Simulation summary

r2SCAN+rVV10 gives the etch step (*Si)(*SiH)2SiI + HI(g) → (*SiH)2SiI2 + *SiH (HI breaking the Si-Si back bond) on Si(110), with one H on each top Si atom (1.25 nm² cell) (remark: not checked against measurements) an initial-state adsorption energy Ead (negative for binding) of -0.20 eV and an E_rxn (product minus isolated reactants) of -0.30 eV.

r2SCAN+rVV10 gives the etch step (*Si)2(*SiCl)GeCl + HCl(g) → (*Si)(*SiCl)GeCl2 + *SiH (HCl breaking the Ge-Si back bond) on chlorine-passivated Si0.5Ge0.5(100)-2×1 surface with a single Cl bonded to every dimer atom (site: Ge, initial bonds: Cl 2.16 Å, Si 2.40 Å, Si 2.41 Å, Si 2.46 Å, bond broken: 2.41 Å, cell area: 1.22 nm²) (remark: not checked against measurements; one random arrangement of the alloy) an initial-state adsorption energy Ead (negative for binding) of -0.17 eV and an E_rxn (product minus isolated reactants) of 0.27 eV.